DFT results

Task: estimate the GGA-PBEsol result for Hf2S [P63/mmc].
Answer: electron–phonon coupling constant times mean square phonon energy 120 meV² and electron-phonon-coupling-weighted log-average phonon energy 14.9 meV